Within r2SCAN, the (0001) face of Zn8I2O15 (#162) is found to have a surface energy of 0.45 J/m².
The (310) face of Ti3Ru5B2 (#127) was studied in r2SCAN, where its surface energy equals 2.67 J/m².
Within r2SCAN, the (40-41) face of Mg24PN15 (#148) is found to have a surface energy of 1.09 J/m².
The (111) surface of Cu24Al7Sb (Pm-3m) was studied in r2SCAN, where its surface energy equals 1.34 J/m².
Within r2SCAN+rVV10, the (101) face of Ti2Ru4SnSi (#141) is found to have a surface energy of 2.85 J/m².
Within r2SCAN, the (131) surface of HfNbBC (Cmcm) is found to have a surface energy of 2.78 J/m².
The (101) surface of CaRh3Ge2 (Imma) was studied in r2SCAN, where its surface energy equals 1.47 J/m².
The (101) face of BeGaSiBN4 (#82) was studied in r2SCAN, where its surface energy equals 2.74 J/m².
Within r2SCAN, the (12-32) surface of Ca4NiO6 (R-3c) (no spin) is found to have a surface energy of 1.33 J/m².
Within r2SCAN, the (21-31) face of Cu4Hf3O8 (#166) (remark: may be polar) is found to have a surface energy of 1.09 J/m².
Within r2SCAN+D4, the (100) face of UO2(SeO3) (#15) is found to have a surface energy of 0.11 J/m².
The (01-11) face of Ti2W (#164) was studied in r2SCAN, where its surface energy equals 2.25 J/m².
The (111) face of TiWO4 (#14) was studied in r2SCAN, where its surface energy equals 1.05 J/m².
Within r2SCAN+rVV10, the (001) face of beta-GeS2 is found to have a surface energy of 0.10 J/m².
Within r2SCAN, the (130) face of SmNi4Si (#65) (treated as non-magnetic) is found to have a surface energy of 1.99 J/m².
Within r2SCAN+rVV10, the (10-10) face of ThCo (#194) (treated as non-magnetic) is found to have a surface energy of 1.55 J/m².
The (10-10) face of Al3TaN4 (#156) was studied in r2SCAN, where its surface energy equals 2.18 J/m².
Within r2SCAN+rVV10, the (120) surface of H2SiCO (P4/m) is found to have a surface energy of 0.13 J/m².
The (0001) face of NaTaS2 (#187) (alternative slab cut) was studied in r2SCAN (remark: may be polar), where its surface energy equals 1.05 J/m².
The (001) face of La2Mo2O9 (#1) was studied in r2SCAN, where its surface energy equals 0.52 J/m².
The (11-1) surface of Ac2Mo3O12 (C2/c) was studied in r2SCAN, where its surface energy equals 0.54 J/m².
The (010) surface of Lu2YN3 (Immm) was studied in r2SCAN, where its surface energy equals 1.24 J/m².
The (10-12) face of TlAl3Mo3O11 (#186) was studied in r2SCAN (remark: may be polar), where its surface energy equals 1.65 J/m².
Within r2SCAN, the (0001) face of ThNiCu2 (#166) (treated as non-magnetic) is found to have a surface energy of 1.37 J/m².